Relaxed structures from a DFT study of these cases:
- an O vacancy with 2 N in place of 2 O beside it near the interface of amorphous HfO2 on monolayer WS2
- an O vacancy near the interface of amorphous HfO2 on monolayer WS2

They can include metastable forms and reference structures, such as a clean host or a free molecule. Learned potentials proposed many of the starting structures, and made any amorphous part.

A periodic cell (H8Hf46N2O93S32W16, charge +3, net moment 1 μB), relaxed in HSE06+D3(BJ):
197
Lattice="12.6808 0 0 0 10.9819 0 0 0 19.6542" pbc="T T T"
S 1.248 1.424 1.52
S 4.397 1.432 1.522
S 7.564 1.427 1.488
S 10.769 1.433 1.518
S 2.822 4.163 1.542
S 5.982 4.163 1.51
S 9.179 4.156 1.506
S 12.353 4.156 1.511
S 1.255 6.909 1.5
S 4.395 6.923 1.53
S 7.576 6.915 1.488
S 10.765 6.903 1.481
S 2.84 9.671 1.505
S 5.987 9.672 1.521
S 9.174 9.673 1.502
S 12.361 9.674 1.479
W 9.154 0.515 3.03
W 7.58 3.255 3.043
W 9.165 6.002 3.033
W 12.348 5.997 3.044
W 1.252 8.742 3.041
W 7.58 8.743 3.039
W 10.777 8.742 3.02
W 2.821 0.508 3.072
W 5.991 0.513 3.064
W 12.349 0.499 3.061
W 1.242 3.246 3.085
W 4.41 3.255 3.082
W 10.759 3.262 3.067
W 2.826 5.999 3.076
W 6 6.001 3.054
W 4.415 8.751 3.07
S 1.232 1.411 4.627
S 4.404 1.419 4.626
S 7.58 1.43 4.593
S 10.723 1.406 4.58
S 2.828 4.174 4.641
S 6.01 4.175 4.608
S 9.161 4.183 4.597
S 12.34 4.185 4.617
S 1.24 6.918 4.605
S 4.425 6.915 4.614
S 7.592 6.924 4.582
S 10.747 6.915 4.57
S 9.184 9.644 4.556
S 12.355 9.642 4.576
S 2.823 9.65 4.611
S 6.012 9.661 4.616
H 11.397 7.815 6.631
H 8.665 9.933 6.789
H 8.653 3.415 6.954
O 11.451 2.546 7.208
H 6.358 5.51 7.198
O 11.429 10.637 7.217
O 12.113 7.812 7.275
Hf 10.172 1.122 7.383
O 6.976 6.232 7.378
O 8.523 10.663 7.407
O 8.522 2.731 7.626
O 3.099 6.578 7.562
N 1.825 2.188 7.661
O 5.337 1.245 7.937
O 4.389 9.819 7.872
O 1.867 10.008 7.873
O 5.313 4.141 7.96
N 2.92 2.761 8.141
Hf 3.236 0.68 8.191
Hf 3.479 4.782 8.348
Hf 12.631 9.606 8.365
O 1.244 4.756 8.511
O 11.24 4.855 8.501
Hf 12.655 6.246 8.537
Hf 3.182 8.292 8.495
Hf 6.214 10.409 8.462
Hf 6.577 2.771 8.6
Hf 0.021 3.057 8.556
O 7.489 8.835 8.768
O 1.153 7.849 9.064
Hf 7.14 6.807 9.207
O 5.088 7.45 9.29
O 7.474 0.786 9.378
O 10.211 0.835 9.352
O 9.2 6.507 9.491
O 10.712 8.91 9.53
O 0.323 1.434 9.602
O 7.553 4.553 9.584
Hf 9.054 10.028 9.575
Hf 9.67 4.542 9.804
O 3.018 0.392 10.164
O 3.662 5.152 10.335
O 0.379 9.918 10.346
O 5.643 10.444 10.402
O 6.007 2.619 10.518
O 12.346 6.513 10.518
O 11.499 3.35 10.587
O 3.075 8.357 10.589
O 8.862 2.984 10.97
Hf 10.239 7.446 11.05
O 8.549 8.607 11.042
Hf 1.101 0.669 11.199
O 6.431 6.168 11.177
Hf 4.561 6.931 11.19
Hf 0.872 8.186 11.181
Hf 10.35 1.655 11.287
O 8.843 0.079 11.391
Hf 6.832 0.924 11.394
O 10.288 5.434 11.51
Hf 6.946 4.141 11.64
Hf 4.003 10.223 11.634
Hf 3.159 3.914 11.907
Hf 12.184 4.803 12.025
O 1.508 5.131 12.068
O 1.967 2.3 12.204
O 11.714 8.298 12.183
O 12.06 0.854 12.274
O 5.061 8.576 12.383
O 2.073 10.191 12.382
O 4.828 0.723 12.639
O 5.074 4.049 12.579
Hf 8.35 9.333 12.905
O 7.072 2.345 12.957
O 1.608 7.81 12.977
O 8.247 4.694 13.12
O 3.785 6.364 13.072
O 9.374 7.427 13.118
O 7.05 10.758 13.152
O 9.883 1.772 13.274
O 12.288 3.522 13.53
O 10.05 9.871 13.6
O 12.189 6.11 13.69
O 2.882 4.005 13.905
Hf 1.868 6.076 14.066
Hf 11.219 0.438 14.182
Hf 11.117 7.993 14.175
Hf 1.368 2.565 14.286
Hf 8.597 3.01 14.328
O 6.074 5.993 14.27
Hf 5.037 7.74 14.278
Hf 1.657 9.449 14.346
Hf 5.938 0.911 14.418
O 7.19 8.319 14.401
Hf 8.11 6.301 14.483
O 12.326 9.651 14.546
Hf 4.773 4.497 14.643
O 1.796 0.539 14.672
O 3.582 9.082 14.816
O 4.809 2.445 15.189
O 10.044 6.154 15.236
Hf 11.588 4.763 15.332
O 1.318 7.547 15.349
O 12.508 1.725 15.446
O 0.983 4.557 15.403
O 7.525 1.756 15.507
O 3.511 5.93 15.511
O 10.217 3.246 15.557
O 7.812 4.525 15.558
O 5.697 10.362 15.638
O 10.223 0.565 15.861
O 10.052 8.69 15.908
O 2.282 2.557 16.184
O 5.259 7.852 16.314
O 12.036 6.513 16.5
O 7.889 6.962 16.528
Hf 7.055 8.9 16.594
O 1.686 9.648 16.624
O 5.323 4.495 16.67
Hf 1.306 0.684 16.778
Hf 3.913 9.494 16.842
Hf 11.257 2.058 17.141
O 8.112 10.499 17.112
Hf 4.267 2.387 17.171
Hf 10.232 7.118 17.201
O 11.871 4.054 17.261
Hf 0.875 7.723 17.282
O 3.359 0.505 17.358
Hf 1.274 3.955 17.388
Hf 7.267 5.069 17.4
Hf 10.29 10.181 17.397
O 12.1 0.106 17.474
Hf 7.779 1.524 17.508
Hf 3.826 5.985 17.519
O 3.09 7.907 17.811
O 1.686 5.911 17.884
O 5.854 1.534 17.963
O 11.692 8.447 17.979
O 0.591 2.175 18.08
O 7.878 3.403 18.133
O 3.292 3.971 18.078
O 5.66 9.463 18.125
O 9.755 1.213 18.242
O 9.203 5.652 18.274
O 9.059 8.542 18.305
O 5.707 6.105 18.527
H 5.829 10.328 18.519
H 9.572 4.899 18.742
H 5.876 6.805 19.162
H 8.959 8.459 19.255
